SCAN0 predicts that ordered Mg0.25Cd0.75S0.75Se0.25 (P3m1, no. 156) (biaxial ε_∥ = -2.4%, (0001) plane) has a computed energy band gap of 2.79 eV.

DD-RSH-CAM predicts that ordered Cs0.5K0.5Br (Fm-3m, no. 225) has a computed energy band gap of 7.07 eV.

HSE06 predicts that NiCu3 (P4/mmm) has a computed energy band gap of 0.00 eV. Experiment gives Cu0.75Ni0.25 (alloy, Fm-3m) a band gap of 0 eV (metallic, no gap).

HSE12s gives Br2ClInSr (P21/m, no. 11) a computed energy band gap of 3.58 eV.

HISS predicts that AuMg2Ni (P4/mmm, no. 123) has a computed energy band gap of 0.00 eV.

vdW-DF-cx predicts that CaF6Pd (Fm-3m, no. 225) (+3% (111) biaxial strain, out-of-plane dimension fixed) has a computed energy band gap of 1.75 eV.

GW (G0W0 from HSE06) gives Na2PtS2 (Cmc21, no. 36) a computed energy band gap of 2.89 eV.

PBEsol+D3 gives zinc-blende InP (F-43m) (+0.8% uniaxial strain along [110]) a computed energy band gap of 0.44 eV. As measured, unstrained InP (sphalerite, F-43m) has a band gap of 1.3 eV.

SCAN+rVV10 gives HfZrTi8Mn2 (P-1) a computed energy band gap of 0.00 eV.

r2SCAN predicts that Cu3Zn (I4/mmm) has a computed energy band gap of 0.00 eV.

HISS predicts that B2C2Mg (Pnnm, no. 58) has a computed energy band gap of 2.74 eV.

rSCAN predicts that As2Te3 (C2/m, no. 12) has a computed energy band gap of 0.29 eV. Experiment gives As2Te3 (amorphous) an optical gap of 0.83 eV (298 K, from (αħω)^1/2 extrapolation).

HSE03 gives FeGa5La (P4/mmm, no. 123) (remark: not the ground state; doubtful) a computed energy band gap of 0.00 eV.

HSEsol predicts that BaC2MgO6 (R-3, no. 148) has a computed energy band gap of 6.27 eV.

HISS+SOC predicts that Au2SbZn (R3m, no. 160) has a computed energy band gap of 0.00 eV.

HSE06 predicts that Cu2Ga2Ge (P-3m1, no. 164) (at the lattice parameters of Rh2Ga2Ge) has a computed energy band gap of 0.00 eV.